DFT results

| Compound | Space group | Theory | Result |
|---|---|---|---|
| NaCl-type ScSb | - | DFT-r2SCAN | elongation of the Wulff shape 1; ECS flatness 1; area fraction of the dominant facet family in the Wulff shape 100 %; area-weighted mean surface energy from the Wulff construction 0.594 J/m^2; formation energy of a 5 nm nanoparticle -0.980 eV atom⁻¹; Wulff crystal sphericity 0.81 |
| NbPd2Te3 | P21/m | r2SCAN+rVV10 | elongation of the Wulff shape 1.17; ECS flatness 2.79; area fraction of the dominant facet family in the Wulff shape 51 %; area-weighted mean surface energy from the Wulff construction 0.41 J/m^2; formation energy of a 5 nm nanoparticle -0.369 eV atom⁻¹; Wulff crystal sphericity 0.74 |
| BaYIn2 | P4/mmm | r2SCAN+rVV10 | elongation of the Wulff shape 1; ECS flatness 1.052; area fraction of the dominant facet family in the Wulff shape 28 %; area-weighted mean surface energy from the Wulff construction 0.83 J/m^2; formation energy of a 5 nm nanoparticle -0.386 eV atom⁻¹; Wulff crystal sphericity 0.96 |
| h-TiAl2 | - | r2SCAN+rVV10 | elongation of the Wulff shape 1.06; ECS flatness 1.05; area-weighted mean surface energy from the Wulff construction 1.865 J/m^2; formation energy of a 5 nm nanoparticle -0.229 eV atom⁻¹; Wulff crystal sphericity 0.92 |